Calculated properties

Formula  Symmetry  System  Method  Result
ordered Ga0.5Al0.5N  R3m, rhombohedral  -1.6% biaxial strain in the (0001) plane  DFT-PBEsol  elastic constant C13 97.97 GPa; elastic constant C33 444.1 GPa; elastic constant C44 91.40 GPa; energy relative to the unstrained cell 8.735 meV/atom; mean in-plane stress, positive in tension -7.869 GPa; Poisson's ratio (Hill average) 0.280
MgCdZnTe3  P3m1, trigonal  -  DFT-PBEsol  elastic constant C13 27.98 GPa; elastic constant C33 71.48 GPa; elastic constant C44 12.86 GPa; Poisson's ratio (Hill average) 0.338; longitudinal speed of sound in a polycrystal 3.488 km/s; transverse speed of sound in a polycrystal 1.725 km/s
ordered Ga0.5Al0.5Sb  R-3m, rhombohedral  -  DFT-PBEsol  elastic constant C13 61.07 GPa; elastic constant C33 76.10 GPa; elastic constant C44 33.98 GPa; Poisson's ratio (Hill average) 0.373; longitudinal speed of sound in a polycrystal 3.819 km/s; transverse speed of sound in a polycrystal 1.718 km/s
ordered PbS0.5Se0.5  P3m1, trigonal  -  revPBE  elastic constant C13 14.83 GPa; elastic constant C33 41.41 GPa; elastic constant C44 22.06 GPa; Poisson's ratio (Hill average) 0.231; longitudinal speed of sound in a polycrystal 2.735 km/s; transverse speed of sound in a polycrystal 1.617 km/s
W2CSi  P-6m2, hexagonal  -  DFT-PBEsol  elastic constant C13 207.0 GPa; elastic constant C33 595.1 GPa; elastic constant C44 238.4 GPa; Drude plasma energy (mean over directions) 4.216 eV; Drude plasma energy (in the basal plane) 3.652 eV; Drude plasma energy (along c) 5.164 eV
IrCuAl  P3m1, trigonal  -  DFT-PBEsol  elastic constant C13 119.3 GPa; elastic constant C33 357.9 GPa; elastic constant C44 62.66 GPa; Drude plasma energy (mean over directions) 5.614 eV; Drude plasma energy (in the basal plane) 5.902 eV; Drude plasma energy (along c) 4.989 eV
B2NP  I-42d, tetragonal  -  GFN1-xTB (tight binding)  elastic constant C13 138.8 GPa; elastic constant C33 442.6 GPa; elastic constant C44 242.8 GPa; Poisson's ratio (Hill average) 0.171; Vickers hardness (empirical estimate) 30.98 GPa; longitudinal speed of sound in a polycrystal 12.74 km/s
TiNbN  P3m1, trigonal  -  DFT-PBEsol  elastic constant C13 125.7 GPa; elastic constant C33 428.4 GPa; elastic constant C44 92.89 GPa; Drude plasma energy (mean over directions) 2.393 eV; Drude plasma energy (in the basal plane) 2.216 eV; Drude plasma energy (along c) 2.713 eV
LaCu2  P6/mmm  on the lattice of LaGa2  DFT-PBEsol  elastic constant C13 23.71 GPa; elastic constant C33 50.58 GPa; elastic constant C44 5.13 GPa; Poisson's ratio (Hill average) 0.430; longitudinal speed of sound in a polycrystal 2.788 km/s; transverse speed of sound in a polycrystal 0.974 km/s
ScGa2AlN4  P-4m2, tetragonal  -  DFT-PBEsol  elastic constant C13 143.5 GPa; elastic constant C33 243.1 GPa; elastic constant C44 75.07 GPa; Poisson's ratio (Hill average) 0.325; longitudinal speed of sound in a polycrystal 7.601 km/s; transverse speed of sound in a polycrystal 3.873 km/s
TaNbC  P3m1, trigonal  -  DFT-PBEsol  elastic constant C13 138.9 GPa; elastic constant C33 481.8 GPa; elastic constant C44 103.7 GPa; Drude plasma energy (mean over directions) 3.000 eV; Drude plasma energy (in the basal plane) 2.905 eV; resistivity times mean free path, ρλ (mean over directions) 26.92 10⁻¹⁶ Ω m²
HfNbB2  R-3m  -  DFT-PBEsol  elastic constant C13 152.6 GPa; elastic constant C33 329.3 GPa; elastic constant C44 170.4 GPa; Drude plasma energy (mean over directions) 6.065 eV; Drude plasma energy (in the basal plane) 6.129 eV; Drude plasma energy (along c) 5.935 eV